Within r²SCAN+rVV10, an erbium-for-zinc substitution in ZnTe in F-43m, cubic is found to have a Bader charge of the Er atom (defect charge +1) of 1.74 e and a Bader charge of the Er atom (defect charge -1) of 1.66 e.